Simulation summary

We ran r²SCAN+rVV10 on Al_4/ML-MoTe2 (ML = monolayer) (lowest flat-lying form) and found that its d_min(Al-Al) in the cluster is 2.59 angstrom, its d_min to surface Te is 2.80 angstrom, its Bader net charge on the supported cluster (positive = electron-deficient) is 0.81 e, its μ_spin(cluster), Hirshfeld is 0.0 Bohr magnetons and its adhesion energy of the cluster to the support, without cluster relaxation energy (positive = attractive) is 2.23 eV.